InLiO (space group P4/mmm), fluorine substitutional on oxygen, 1 in 8 by GGA-PBEsol => substitution energy -1.89 eV
LiAgGa2Te4 (space group I-4), Mn substituting for Ag, 1 in 4 by AM05 (remark: doubtful: it includes the strain energy of another functional's geometry) => substitution energy 1.25 eV
AgCu₅Sn₂ (space group Pmm2), lithium substitutional on silver, 1 in 4 by GGA-PBEsol => substitution energy -0.71 eV
cubic lanthanum(III) oxide (space group Ia-3), zirconium substitutional on lanthanum (site 2 of 2), 1 in 16 by DFT-LDA (remark: doubtful: it includes the strain energy of another functional's geometry) => substitution energy 0.89 eV
CGe₂Si₃ (space group P3m1), antimony substitutional on silicon (next to 1 C), 1 in 12 by DFT-LDA (remark: doubtful: it includes the strain energy of another functional's geometry) => substitution energy 1.64 eV
BeCdP₄Sn₂ (space group I-4), antimony substitutional on tin (site 1 of 2), 1 in 8 by r2SCAN meta-GGA => substitution energy 1.57 eV
Cu₄LaPd (space group R3m), gold substitutional on palladium, 1 in 4 by PET-OMat-S (machine-learned potential) => substitution energy 0.44 eV
WMo3Ge4Si4 (space group P4mm), Ga substituting for Si (next to 3 Ge, 3 Mo, 2 Si and 2 W), 1 in 8 by GGA-PBE => substitution energy 0.52 eV
rhombohedral caesium germanium bromide (space group R3m), antimony substitutional on germanium, 1 in 7 by GGA-PBEsol => substitution energy 1.12 eV
Si₅Sn (space group P2/m), indium substitutional on tin, 1 in 4 by MACE-MPA-0 (machine-learned potential) => substitution energy 0.35 eV
MgO₂Sn (space group Pm), aluminum substitutional on magnesium (site 2 of 3), 1 in 6 by r2SCAN+D3(BJ) => substitution energy 0.78 eV
NbRu2Al (space group Fm-3m), Pb substituting for Al, 1 in 8 by r2SCAN meta-GGA (remark: doubtful) => substitution energy 3.34 eV
Cd3SSeTe (space group P1), Sb substituting for Te (site 1 of 2), 1 in 4 by PBEsol+D3 (remark: doubtful: it includes the strain energy of another functional's geometry) => substitution energy 1.27 eV
Al₂Ti (space group I4₁/amd), silicon substitutional on aluminum (next to 6 Al and 6 Ti), 1 in 16 by GGA-PBEsol (remark: doubtful: it includes the strain energy of another functional's geometry) => substitution energy -0.14 eV
CoNiO₂ (space group R-3m), iron substitutional on cobalt, 1 in 7 by DFT-LDA (remark: doubtful: it includes the strain energy of another functional's geometry) => substitution energy -0.27 eV
GeO₃Ti, bismuth substitutional on germanium in a sheet, 1 in 6 by GGA-PBEsol => substitution energy 1.31 eV
CdTe₂Zn (space group R3m), silver substitutional on zinc, 1 in 7 by DFT-LDA (remark: doubtful: it includes the strain energy of another functional's geometry) => substitution energy 1.08 eV
CuBS2 (space group I-42d), Ge substituting for B, 1 in 8 by GGA-PBE (remark: doubtful: it includes the strain energy of another functional's geometry) => substitution energy 1.71 eV
Ge3Si3P4As2, S substituting for As (next to 2 Ge and 1 Si) in a sheet, 1 in 6 by GGA-PBE (remark: doubtful: it includes the strain energy of another functional's geometry) => substitution energy 0.46 eV
CaCdGeP₂ (space group P6₃mc), silver substitutional on cadmium, 1 in 6 by r2SCAN meta-GGA (remark: doubtful: it includes the strain energy of another functional's geometry) => substitution energy 0.92 eV
C₂TaV (space group R-3m), titanium substitutional on tantalum, 1 in 7 by AM05 (remark: doubtful: it includes the strain energy of another functional's geometry) => substitution energy -0.79 eV
Ge₂N₄Si (space group Imma), antimony substitutional on germanium (6-fold site), 1 in 8 by PET-OMat-S (machine-learned potential) => substitution energy 2.27 eV
MnO (manganese monoxide) (space group R-3m), nitrogen substitutional on oxygen, 1 in 14 by r2SCAN meta-GGA => substitution energy 3.49 eV
Hg₂Te₃Zn (space group P1), bismuth substitutional on tellurium (site 5 of 6), 1 in 12 by r2SCAN+D4 (remark: doubtful: it includes the strain energy of another functional's geometry) => substitution energy 1.36 eV
Ba₃S₄Sr (space group Pm-3m), rubidium substitutional on strontium, 1 in 4 by rSCAN (remark: doubtful: it includes the strain energy of another functional's geometry) => substitution energy 3.38 eV
Hf₃Se₇TaTe (space group P3m1), rhenium substitutional on tantalum, 1 in 4 by rVV10 => substitution energy 1.21 eV
AlCu (space group P4/mmm), iron substitutional on copper, under +1.5% of biaxial strain in the (001) plane, 1 in 16 by GGA-PBEsol => substitution energy -1.15 eV
Ge5SiN8 (space group Pm), C substituting for N (site 2 of 8), 1 in 16 by GGA-PBE (remark: doubtful: it includes the strain energy of another functional's geometry) => substitution energy 2.36 eV
HfSeTe, bromine substitutional on tellurium in a sheet, 1 in 12 by PET-OMat-S (machine-learned potential) => substitution energy -0.95 eV
Si6C5Ge (space group P1), N substituting for C (site 3 of 5), 1 in 10 by SCAN (remark: doubtful: it includes the strain energy of another functional's geometry) => substitution energy 0.04 eV
Ge₂HfO₈Zr (space group I-4), phosphorus substitutional on oxygen (site 1 of 2), 1 in 16 by SevenNet-0 (machine-learned potential) => substitution energy 6.49 eV
ScGaAlInO6 (space group R3), Zr substituting for Sc, 1 in 4 by DFT-LDA => substitution energy 1.83 eV